According to HSE06 + spin-orbit coupling, conduction-band electrons in BaMg2Ti2O7 in Imm2 has a Seebeck coefficient at 600 K (doping 1e+18 per cm³) of -730 μV/K, a Seebeck coefficient at 600 K (doping 1e+19 per cm³) of -532 μV/K, a Seebeck coefficient at 600 K (doping 1e+20 per cm³) of -335 μV/K and a Seebeck coefficient at 600 K (doping 1e+21 per cm³) of -146 μV/K. According to r2SCAN+rVV10, K4CdCl6 in R-3c (at 300 K) has a lattice thermal conductivity within one 100 nm grain (a) of 0.55 W/(m K), a lattice thermal conductivity within one 100 nm grain (b) of 0.55 W/(m K) and a lattice thermal conductivity within one 100 nm grain (c) of 0.77 W/(m K). According to r2SCAN+U, Ba2SmMoO6 in P-1 (remark: without LO-TO splitting) has a highest zone-center phonon frequency of 788 cm⁻¹. At the r2SCAN level, Bi3O5 in P-1 shows a formation energy of -1.2 eV per atom. At the r2SCAN level, CaAgP in Pnma (remark: without LO-TO splitting) shows a highest zone-center phonon frequency of 269 cm⁻¹. According to r2SCAN, half-Heusler TiIrAs has an energy above hull of 0.0 meV/atom, a cohesive energy of 5.86 eV/atom, a density of 10.18 g/cm³ and a formation energy with spin-orbit coupling of -0.956 eV/atom. According to r2SCAN+rVV10, IrS4 in P21/c (300 K) has a median speed (heat carriers along the best direction) of 2.8 km/s and a median lifetime (heat carriers along the best direction) of 30 ps. At the HSE06 + spin-orbit coupling level, valence-band holes in chalcopyrite silver indium diselenide in I-42d shows a highest power factor over relaxation time (300 K) of 7.0 ×10¹⁰ W/(m K² s), a highest power factor over relaxation time (600 K) of 25 ×10¹⁰ W/(m K² s) and a highest power factor over relaxation time (900 K) of 45 ×10¹⁰ W/(m K² s). According to r2SCAN, BaNd2Sc2O7 in P42/mnm (600 K) has a cubic forces at classical thermal displacements percent of harmonic of 19, a four phonon percent of heat carrying phonons scattering of 9 and a tunnelling percent of conductivity of 35. According to r2SCAN, BaGeOF4 in Pbcm has a mean on site force constant (Ba) of 97 N/m, a mean on site force constant (Ge) of 529 N/m, a mean on site force constant (O) of 282 N/m and a mean on site force constant (F) of 133 N/m. At the r2SCAN+rVV10 level, CrTeSe4 in P2/m (at 300 K) shows a cubic forces at classical thermal displacements percent of harmonic of 16, a four phonon percent of heat carrying phonons scattering of 5 and a tunnelling percent of conductivity of 1. According to r2SCAN, CaNiCu2 in R-3m has a resistivity at 300 K (a) of 16 μΩ cm and a resistivity at 300 K (c) of 17 μΩ cm.